crystal & space group & method & result \\
\hline
AlYTeO$_6$ & #163 & r²SCAN & rms displacement of Y along c at 298 K 0.059 Å; root-mean-square displacement of yttrium perpendicular to the c axis at 298 K 0.071 Å; rms displacement of Al along c at 298 K 0.072 Å; root-mean-square displacement of aluminum perpendicular to the c axis at 298 K 0.059 Å; rms displacement of Te along c at 298 K 0.058 Å; root-mean-square displacement of tellurium perpendicular to the c axis at 298 K 0.050 Å \\
Pr3Si2O7Cl3 & P21 & r²SCAN & √⟨u_a²⟩ of Pr at 298 K 0.076 Å; rms displacement of Pr along the b axis at 298 K 0.078 Å; rms displacement of Pr along c at 298 K 0.073 Å; √⟨u_a²⟩ of Si at 298 K 0.067 Å; rms displacement of Si along the b axis at 298 K 0.069 Å; rms displacement of Si along c at 298 K 0.066 Å \\
Tl$_2$Na$_2$B$_{10}$O$_{17}$ & #15 & r²SCAN & √⟨u_a²⟩ of Na at 298 K 0.138 Å; rms displacement of Na along the b axis at 298 K 0.134 Å; rms displacement of Na along c at 298 K 0.126 Å; √⟨u_a²⟩ of Tl at 298 K 0.162 Å; rms displacement of Tl along the b axis at 298 K 0.177 Å; rms displacement of Tl along c at 298 K 0.206 Å \\
HfIn$_2$O$_5$ & #62 & r²SCAN & √⟨u_a²⟩ of O at 298 K 0.094 Å; rms displacement of O along the b axis at 298 K 0.085 Å; rms displacement of O along c at 298 K 0.088 Å \\
Co$_3$Mg$_2$O$_8$ & #2 & r²SCAN+U & √⟨u_a²⟩ of O at 298 K 0.070 Å; rms displacement of O along the b axis at 298 K 0.069 Å; rms displacement of O along c at 298 K 0.072 Å \\
Ca$_6$N$_2$Se$_3$ & #167 & r²SCAN & rms displacement of Ca along c at 298 K 0.094 Å; root-mean-square displacement of calcium perpendicular to the c axis at 298 K 0.099 Å; rms displacement of N along c at 298 K 0.076 Å; root-mean-square displacement of nitrogen perpendicular to the c axis at 298 K 0.090 Å; rms displacement of Se along c at 298 K 0.097 Å; root-mean-square displacement of selenium perpendicular to the c axis at 298 K 0.089 Å \\
YPS$_4$ & #2 & r²SCAN+rVV10 & √⟨u_a²⟩ of Y at 298 K 0.105 Å; rms displacement of Y along the b axis at 298 K 0.120 Å; rms displacement of Y along c at 298 K 0.142 Å; √⟨u_a²⟩ of P at 298 K 0.106 Å; rms displacement of P along the b axis at 298 K 0.105 Å; rms displacement of P along c at 298 K 0.129 Å \\
LaOTeSe$_2$ & #129 & r²SCAN & rms displacement of Se along c at 298 K 0.102 Å; root-mean-square displacement of selenium perpendicular to the c axis at 298 K 0.112 Å \\
LaMn2Ge2 & I4/mmm & r²SCAN & rms displacement of La along c at 298 K 0.083 Å; root-mean-square displacement of lanthanum perpendicular to the c axis at 298 K 0.076 Å; rms displacement of Mn along c at 298 K 0.083 Å; root-mean-square displacement of manganese perpendicular to the c axis at 298 K 0.088 Å; rms displacement of Ge along c at 298 K 0.087 Å; root-mean-square displacement of germanium perpendicular to the c axis at 298 K 0.081 Å \\
VY$_2$O$_5$ & #15 & r²SCAN+U & √⟨u_a²⟩ of O at 298 K 0.096 Å; rms displacement of O along the b axis at 298 K 0.100 Å; rms displacement of O along c at 298 K 0.101 Å \\
K2ZnH4 & Pnma, #62 & r²SCAN & √⟨u_a²⟩ of K at 298 K 0.152 Å; rms displacement of K along the b axis at 298 K 0.156 Å; rms displacement of K along c at 298 K 0.157 Å; √⟨u_a²⟩ of Zn at 298 K 0.131 Å; rms displacement of Zn along the b axis at 298 K 0.130 Å; rms displacement of Zn along c at 298 K 0.128 Å \\
PdGeO4 & C2/m & r²SCAN+rVV10 & √⟨u_a²⟩ of O at 298 K 0.089 Å; rms displacement of O along the b axis at 298 K 0.067 Å; rms displacement of O along c at 298 K 0.067 Å \\
ScAgP$_2$O$_7$ & #14 & r²SCAN & √⟨u_a²⟩ of Ag at 298 K 0.108 Å; rms displacement of Ag along the b axis at 298 K 0.200 Å; rms displacement of Ag along c at 298 K 0.194 Å; √⟨u_a²⟩ of Sc at 298 K 0.077 Å; rms displacement of Sc along the b axis at 298 K 0.077 Å; rms displacement of Sc along c at 298 K 0.072 Å \\
maleevite (BaSi$_2$B$_2$O$_8$) & - & r²SCAN & √⟨u_a²⟩ of B at 298 K 0.071 Å; rms displacement of B along the b axis at 298 K 0.068 Å; rms displacement of B along c at 298 K 0.068 Å; √⟨u_a²⟩ of O at 298 K 0.084 Å; rms displacement of O along the b axis at 298 K 0.081 Å; rms displacement of O along c at 298 K 0.084 Å \\
double perovskite CrCa$_2$SbO$_6$ & - & r²SCAN+U & √⟨u_a²⟩ of Sb at 298 K 0.050 Å; rms displacement of Sb along the b axis at 298 K 0.049 Å; rms displacement of Sb along c at 298 K 0.050 Å; √⟨u_a²⟩ of O at 298 K 0.075 Å; rms displacement of O along the b axis at 298 K 0.077 Å; rms displacement of O along c at 298 K 0.077 Å \\
Re$_2$SrBa$_3$O$_9$ & #176 & r²SCAN & rms displacement of Ba along c at 298 K 0.102 Å; root-mean-square displacement of barium perpendicular to the c axis at 298 K 0.093 Å; rms displacement of Sr along c at 298 K 0.066 Å; root-mean-square displacement of strontium perpendicular to the c axis at 298 K 0.073 Å; rms displacement of Re along c at 298 K 0.067 Å; root-mean-square displacement of rhenium perpendicular to the c axis at 298 K 0.063 Å \\
beta-ReCl$_4$ & - & r²SCAN+rVV10 & √⟨u_a²⟩ of Re at 298 K 0.094 Å; rms displacement of Re along the b axis at 298 K 0.118 Å; rms displacement of Re along c at 298 K 0.112 Å; √⟨u_a²⟩ of Cl at 298 K 0.129 Å; rms displacement of Cl along the b axis at 298 K 0.150 Å; rms displacement of Cl along c at 298 K 0.146 Å \\
NiGeB$_2$O$_6$ & #148 & r²SCAN+U & rms displacement of O along c at 298 K 0.074 Å; root-mean-square displacement of oxygen perpendicular to the c axis at 298 K 0.060 Å \\
RbH$_2$PO$_2$ & #62 & r²SCAN & √⟨u_a²⟩ of P at 298 K 0.207 Å; rms displacement of P along the b axis at 298 K 0.171 Å; rms displacement of P along c at 298 K 0.186 Å; √⟨u_a²⟩ of O at 298 K 0.231 Å; rms displacement of O along the b axis at 298 K 0.159 Å; rms displacement of O along c at 298 K 0.229 Å \\
AgFeO4 & P-1 & r²SCAN+U & √⟨u_a²⟩ of Ag at 298 K 0.085 Å; rms displacement of Ag along the b axis at 298 K 0.088 Å; rms displacement of Ag along c at 298 K 0.091 Å; √⟨u_a²⟩ of Fe at 298 K 0.088 Å; rms displacement of Fe along the b axis at 298 K 0.071 Å; rms displacement of Fe along c at 298 K 0.083 Å \\
CrMnF$_4$ & #14 & r²SCAN+U & √⟨u_a²⟩ of Mn at 298 K 0.093 Å; rms displacement of Mn along the b axis at 298 K 0.100 Å; rms displacement of Mn along c at 298 K 0.099 Å; √⟨u_a²⟩ of Cr at 298 K 0.090 Å; rms displacement of Cr along the b axis at 298 K 0.102 Å; rms displacement of Cr along c at 298 K 0.102 Å \\
olivine-type CoMgSiO$_4$ & - & r²SCAN+U & √⟨u_a²⟩ of Mg at 298 K 0.086 Å; rms displacement of Mg along the b axis at 298 K 0.068 Å; rms displacement of Mg along c at 298 K 0.068 Å; √⟨u_a²⟩ of Co at 298 K 0.068 Å; rms displacement of Co along the b axis at 298 K 0.070 Å; rms displacement of Co along c at 298 K 0.071 Å \\
RuErSr$_2$O$_6$ & #14 & r²SCAN & √⟨u_a²⟩ of Sr at 298 K 0.086 Å; rms displacement of Sr along the b axis at 298 K 0.089 Å; rms displacement of Sr along c at 298 K 0.087 Å; √⟨u_a²⟩ of Er at 298 K 0.060 Å; rms displacement of Er along the b axis at 298 K 0.060 Å; rms displacement of Er along c at 298 K 0.061 Å \\
Ga$_2$Cr$_5$Ti & #115 & r²SCAN & rms displacement of Ti along c at 298 K 0.076 Å; root-mean-square displacement of titanium perpendicular to the c axis at 298 K 0.071 Å; rms displacement of Cr along c at 298 K 0.075 Å; root-mean-square displacement of chromium perpendicular to the c axis at 298 K 0.074 Å; rms displacement of Ga along c at 298 K 0.072 Å; root-mean-square displacement of gallium perpendicular to the c axis at 298 K 0.072 Å \\